DFT results

Within HSE06 with spin-orbit coupling, stannite Cu2CdGeSe4 (space group I-42m) is found to have a calculated bandgap energy of 0.78 eV. In experiments on Cu2CdGeSe4 (I-42m), the band gap is 1.2 eV (α, stannite type).
Within DFT (r2SCAN), Pt7Ge (space group I-42m, #121) is found to have a formation enthalpy of -0.12 eV/atom.